hafnium iron germanide HfFeGe [P-62m, hexagonal]; DFT (PBE); mean density of states in a window of roughly ±0.2 eV centred on EF 0.578 states/eV per atom
sodium tin arsenide NaSn2As2 [R-3m, rhombohedral]; r2SCAN+rVV10; formation energy from the elements -0.33 eV/atom
VWS4 [P-6m2]; PBE+D3(BJ); magnetic moment 0.13 μ_B/atom
NaCl-type YbSe, ε_biax = +1% in the (001) plane; TPSS (remark: 4f levels left out); strain-induced change in total energy 2.207 meV/atom; mean biaxial stress (tension positive) 1.364 GPa
antiperovskite Sr3PbO [Pm-3m, cubic]; vdW-DF-cx; formation energy from the elements -1.72 eV/atom
chromium vanadium oxide CrVO3 [R3c, rhombohedral]; rev-vdW-DF2; magnetic moment 1.00 μ_B/atom
platinum cobalt germanide Pt4Co2Ge3 [Amm2, orthorhombic], ε_biax = -0.5% in the (001) plane; MACE-MPA-0 (machine-learned potential); average volume per atom 14.4 Å3/atom
2H-WSe2 [P63/mmc, hexagonal], ε_biax = +2% in the (0001) plane; r2SCAN+rVV10; strain-induced change in total energy 11.86 meV/atom; mean biaxial stress (tension positive) 4.506 GPa